ordered Ga0.25Al0.75N in P-43m, Al-site Mg by r2SCAN with HSE06 band edges (remark: further charges may be stable) -> ε(0/1−) − Ev 1.12 eV, Ec − ε(0/1−) 3.51 eV
YBiO3 in Pnma, Y vacancy, in the growth that favours it most by r2SCAN with HSE06 band edges -> defect formation energy of the -3 charge state for EF at the valence band edge 5.87 eV
MgZnSe2 in Pmn21, Mg vacancy by r2SCAN+rVV10 with HSE06 band edges -> ZPL (e⁻ capture at q = -1) 1.45 eV, lattice reorganization energy λ (e⁻ capture, initial q = -1) 0.45 eV, avg. phonon energy (e⁻ capture at q = -1) 27 meV, S (Huang–Rhys, lower bound) for e⁻ capture at q = -1 16.6, classical barrier for nonradiative electron capture in the -1 charge state 0.56 eV, luminescence band maximum for radiative capture of an electron by the defect with charge -1 1.00 eV
Ag2SO3 in P21/c, Ag-site Ca, reduced coordinates (0.07, 0.02, 0.2), position 4e by r2SCAN with HSE06 band edges (remark: further charges may be stable) -> ε(1+/1−) − Ev 2.63 eV, Ec − ε(1+/1−) 0.88 eV
(1 0 1)-oriented Ca5Ag2Ga surface in I4/mcm, Ca termination above Ca and Ag by r2SCAN meta-GGA -> work function 2.6 eV
BiSiSe3 in R-3, (0001) surface, ending in 3 Se over Si by r2SCAN+rVV10 -> surface energy γ 0.1 J/m2
(1 0 1)-oriented LiNb3O8 surface in P21/c, 4 O termination above 4 O and LiNb3, from the bulk band edges by HSE06 hybrid DFT -> EA 5.0 eV
W0.639Mo0.361Se2 in P63/mmc, randomly mixed alloy by HSE06 hybrid DFT -> computed band gap Eg 1.4 eV
MnCrTe4 in P2/m by r2SCAN+rVV10 -> net magnetisation M of the isolated layer 5.54 μB per formula unit, monolayer thickness between outermost atomic centers 3.24 angstrom, lattice strain on going from bulk to free-standing monolayer -4.4 %, centre-to-centre layer separation in the crystal 5.94 angstrom, shortest distance between atoms in adjacent layers 3.68 angstrom
(0001)-oriented ZrCuGa surface in P63/mmc, a half-occupied layer of Zr termination above CuGa by r2SCAN meta-GGA -> work function 2.9 eV
NaLaGa4S8 in Fddd, Na-site vacancy by r2SCAN with HSE06 band edges (remark: further charges may be stable) -> number of unpaired electrons (q = 0) 1, number of unpaired electrons (q = -1) 0.00
(1 1 -2)-oriented Ba3Mg2Sb4 surface in C2/m, Mg termination above Sb by r2SCAN+rVV10 -> mean tensile surface stress (τ11 + τ22)/2 0.4 N/m
Mg2Zn3SeS4 in I-4m2, N on Se's site by r2SCAN with HSE06 band edges (remark: further charges may be stable) -> emission bandwidth at 300 K for electron capture by a center of charge 0 0.47 eV
C40 TaSi2 in P6222, Si–Ta exchange defect, charge: 0 by r2SCAN meta-GGA -> antisite pair formation energy (nearby sites) 4.89 eV
PdS1.5Se0.5 in Pbca, random alloy by HSE06 hybrid DFT -> computed band gap Eg 0.8 eV
(0 0 1)-oriented α-FeP4 surface, a half-occupied layer of P termination above P, 2 P and Fe by r2SCAN meta-GGA -> position of filled surface states above the valence band edge 0.18 eV, unoccupied surface-state depth (Ec − Ess) 0.83 eV, mean tensile surface stress (τ11 + τ22)/2 1.7 N/m
(10-11)-oriented Ta14AuS2 surface in R-3, a half-occupied layer of Ta termination above Ta and Ta by r2SCAN meta-GGA -> work function 4.0 eV
Rb2SbB3O8 in P21/c, B-site Be, crystallographic site 4e at (0.1, 0.17, 0.71), synthesis conditions most favoring the defect by r2SCAN with HSE06 band edges -> formation energy ΔEf with the Fermi level at the center of the bandgap 0.65 eV
Na2LuMoO4(PO4) in Ibca, O-site N, site (0.04, 0.13, 0.77), multiplicity 16, Wyckoff letter f by r2SCAN with HSE06 band edges (remark: further charges may be stable) -> ZPL (e⁻ capture at q = 0) 3.12 eV, lattice reorganization energy λ (e⁻ capture, initial q = 0) 1.39 eV, avg. phonon energy (e⁻ capture at q = 0) 75 meV, classical barrier for nonradiative electron capture in the 0 charge state 0.54 eV, luminescence band maximum for radiative capture of an electron by the defect with charge 0 1.73 eV, emission bandwidth at 300 K for electron capture by a center of charge 0 0.80 eV
(0 0 1)-oriented inverse spinel CuGa2O4 surface in Imma, a half-occupied layer of Ga termination above 2 O by r2SCAN meta-GGA -> surface energy γ 1.2 J/m2
ziesite (Cu2V2O7), (1 1 -1) facet, CuO3 termination above CuO, from the bulk band edges by r2SCAN meta-GGA -> E_vac − E_VBM 6.9 eV
(0 0 1)-oriented EuAl3(BO3)4 surface in C2, O termination above O and B, from the bulk band edges by r2SCAN meta-GGA -> E_vac − E_VBM 7.1 eV
Fe7Sb10O18Br8 in P-1 by r2SCAN+U+rVV10 -> area-normalized exfoliation energy 18.8 meV Å⁻², E_exf per atom 46 meV per atom, IE (monolayer) 5.56 eV
HgP2 in Pna21, P vacancy, site 4a at 0.01 0.73 0.15, in the growth that favours it most by r2SCAN with HSE06 band edges (remark: further charges may be stable) -> defect formation energy of the +3 charge state for EF at the valence band edge 1.75 eV, defect formation energy of the +2 charge state for EF at the valence band edge 1.33 eV, defect formation energy of the +1 charge state for EF at the valence band edge 1.09 eV, defect formation energy of the 0 charge state for EF at the valence band edge 1.73 eV, defect formation energy of the -1 charge state for EF at the valence band edge 2.60 eV